DFT results

When the band of the rock of CH3 bonded to Si (mixed with the antisymmetric Si-C stretch of CH3 bonded to Si; the 2nd highest in wavenumber of 3 such; 2 modes per cell) at the reacting site before the step O-SiMe3* + MgCp2 → O-Mg(C5H5)* + Si(C5H5)Me3 (earlier: SiMe3(NMe2) binds at O-H and loses NMe2 as HNMe2) on SiO2(101) (α-cristobalite, 4.9 single silanols/nm²) (1.6 nm² supercell) is calculated with r2SCAN+rVV10 (remark: such values missed their lab check in r2SCAN+rVV10), the intensity-weighted band centre (harmonic) is 763 cm^-1 and the harmonic wavenumber after deuteration (H → D) is 621 cm^-1.